Computed values

compound & symmetry & system & functional & remark & result & measured \\
\hline
W3Pb & Pm-3n & - & SCAN & - & reflectance R at λ = 589 nm 54.66 %; real part of the complex refractive index at 589 nm 4.541; extinction coefficient at 589 nm 3.060; real part of the complex refractive index at 193 nm 1.955; extinction coefficient at 193 nm 2.568 & - \\
Sr2SiGeO6 & P4/mmm & (1+1) SL & HSE & - & reflectance R at λ = 589 nm 9.963 %; real part of the complex refractive index at 589 nm 1.922; extinction coefficient at 589 nm 0.000; real part of the complex refractive index at 193 nm 2.039; extinction coefficient at 193 nm 0.184 & - \\
intermetallic BaAu2AlGa & P21/m & (2+2) SL & r²SCAN & - & reflectance R at λ = 589 nm 65.89 %; extinction coefficient at 589 nm 4.059; real part of the complex refractive index at 193 nm 1.148; extinction coefficient at 193 nm 1.861 & - \\
intermetallic TaPd2Ni & I4/mmm & - & WC & - & reflectance R at λ = 589 nm 57.51 %; real part of the complex refractive index at 589 nm 4.876; extinction coefficient at 589 nm 3.373; real part of the complex refractive index at 193 nm 1.311; extinction coefficient at 193 nm 2.377 & - \\
zirconium palladium platinum germanide (ZrPdPtGe2) & I-4m2 & - & DFT-LDA & - & reflectance R at λ = 589 nm 52.36 %; real part of the complex refractive index at 589 nm 3.109; extinction coefficient at 589 nm 3.036; real part of the complex refractive index at 193 nm 1.882; extinction coefficient at 193 nm 2.277 & - \\
Cu2HgSbS4 & I-42m & - & MN12-L & - & reflectance R at λ = 589 nm 31.92 %; real part of the complex refractive index at 589 nm 3.187; extinction coefficient at 589 nm 1.092; real part of the complex refractive index at 193 nm 2.050; extinction coefficient at 193 nm 1.794 & - \\
intermetallic Ta6AlGa & C2/m & (2+2) SL & GGA-PBEsol & - & reflectance R at λ = 589 nm 53.05 %; real part of the complex refractive index at 589 nm 3.438; extinction coefficient at 589 nm 3.097; real part of the complex refractive index at 193 nm 1.619; extinction coefficient at 193 nm 2.240 & - \\
Nb2SiB & P63/mmc & - & GGA-PBEsol & - & reflectance R at λ = 589 nm 48.13 %; real part of the complex refractive index at 589 nm 3.699; extinction coefficient at 589 nm 2.539; real part of the complex refractive index at 193 nm 1.720; extinction coefficient at 193 nm 2.304 & - \\
Sr2Ag2PBi & P3m1 & - & r²SCAN & - & reflectance R at λ = 589 nm 43.65 %; real part of the complex refractive index at 589 nm 4.574; extinction coefficient at 589 nm 1.183; real part of the complex refractive index at 193 nm 1.516; extinction coefficient at 193 nm 1.594 & - \\
rutile TiO2 & - & - & GGA-PBEsol & doubtful: two programs disagree under PBEsol & reflectance R at λ = 589 nm 26.46 %; real part of the complex refractive index at 589 nm 3.119; extinction coefficient at 193 nm 1.017 & refractive index = 2.72 (rutile, average) \\
Nb2SiC & P63/mmc & - & GGA-PBEsol & - & reflectance R at λ = 589 nm 54.05 %; real part of the complex refractive index at 589 nm 2.864; real part of the complex refractive index at 193 nm 1.909; extinction coefficient at 193 nm 2.425 & - \\
Ag2Pd2Rh2ZrHf & Pmmm & (1+1) SL & SOGGA & - & reflectance R at λ = 589 nm 60.63 %; real part of the complex refractive index at 589 nm 5.819; extinction coefficient at 589 nm 3.553; real part of the complex refractive index at 193 nm 1.209; extinction coefficient at 193 nm 2.016 & - \\